Task: estimate the r2SCAN result for the LaPtAl(001) surface in Pnma, No. 62 (film 3.9 angstroms in thickness).
Answer: calculated band gap 0.00 eV

Q: What does r2SCAN give for the (101) surface of ThCl4 in I41/a (11.5 Å film)?
A: The calculated band gap is 4.31 eV.

Task: estimate the vdW-DF3-opt1 result for V substituting for Si in Ir3Si in I4/mcm (1 in 8).
Answer: electronic density of states near the Fermi level (within about 0.4 eV) 0.580 states/eV per atom

Task: estimate the r2SCAN result for Y$_{3}$PdIn$_{5}$ in P$\bar{6}$2m, No. 189.
Answer: enthalpy of formation -0.74 eV/atom

Task: estimate the HSE06 result for the (11-20) surface of IrCo2Ni in P-6m2 (3.9 Å film).
Answer: electron work function 4.38 eV

Task: estimate the N12 result for Ag$_{4}$Sn$_{2}$Se$_{5}$ in P$\bar{1}$, No. 2.
Answer: electronic density of states near the Fermi level (within about 0.4 eV) 0.488 states/eV per atom

Task: estimate the PBEsol result for Ta$_{4}$Mo$_{3}$ in R3m, No. 160.
Answer: elastic stiffness coefficient c$_{33}$ 343.1 GPa, elastic stiffness coefficient c$_{44}$ 88.26 GPa, Hill-averaged Poisson ratio 0.360, isotropic aggregate V$_{P}$ 4.809 km s⁻¹, aggregate shear-wave velocity V$_{S}$ 2.248 km s⁻¹ and θ$_{D}$ from elastic constants 296.0 K

Q: What does PET-OMAD-S (machine-learned potential) give for Cu$_{\mathrm{Ag}}$ in Zr$_{3}$Ag in Pm$\bar{3}$n, No. 223 (1 out of 8)?
A: The substitution energy is 0.20 eV.